Simulation summary

BaSr2CaPt (P4/mmm) by r2SCAN → energy width ΔE of the hyperbolic window 0.00 eV, average interband ε₂ between 800 and 2500 nm 26
CuPt2RhO6 (Cmmm) by r2SCAN+U → energy width ΔE of the hyperbolic window 0.72 eV, average interband ε₂ between 800 and 2500 nm 3.5
MnPd5Sn (P4/mmm) by r2SCAN → energy width ΔE of the hyperbolic window 0.00 eV, average interband ε₂ between 800 and 2500 nm 22
Hf2GaAl6 (C2/m) by r2SCAN → energy width ΔE of the hyperbolic window 0.00 eV, average interband ε₂ between 800 and 2500 nm 45
Y3ScS4 (Cmmm) by r2SCAN → energy width ΔE of the hyperbolic window 0.00 eV, average interband ε₂ between 800 and 2500 nm 3.0
Sc2NiZn3 (R-3m) by r2SCAN → energy width ΔE of the hyperbolic window 0.00 eV, average interband ε₂ between 800 and 2500 nm 29
Y2Cu7In3 (P2/m) by r2SCAN → energy width ΔE of the hyperbolic window 0.00 eV, average interband ε₂ between 800 and 2500 nm 36
Au2Sn (Pnma) by r2SCAN → energy width ΔE of the hyperbolic window 0.00 eV, average interband ε₂ between 800 and 2500 nm 61
Ca8MgRh2 (C2/m) by r2SCAN → energy width ΔE of the hyperbolic window 0.00 eV, average interband ε₂ between 800 and 2500 nm 31
YPd4As2 (P42/mnm) by r2SCAN → energy width ΔE of the hyperbolic window 0.00 eV, average interband ε₂ between 800 and 2500 nm 39
Au8In3Ge2 (C2/m) by r2SCAN → energy width ΔE of the hyperbolic window 0.00 eV, average interband ε₂ between 800 and 2500 nm 64
NbPt4Be3 (P4/mmm) by r2SCAN → energy width ΔE of the hyperbolic window 0.00 eV, average interband ε₂ between 800 and 2500 nm 28